First-principles data

At the DFT-PBEsol level, AgMo (Cmmm) shows a lattice constant a of 3.346 Å, a lattice constant b of 4.062 Å, a lattice constant c of 4.639 Å, a density of 10.74 g/cm³, a mean distance to the nearest neighbour of 2.631 Å and a shortest distance from Mo to its first shell of neighbours of 2.631 Å.